Simulation summary

Within r2SCAN+rVV10, Ba4IrAuI2 [P2/m] is found to have a density of electronic states at ε$_F$ of 0.69 per eV per atom.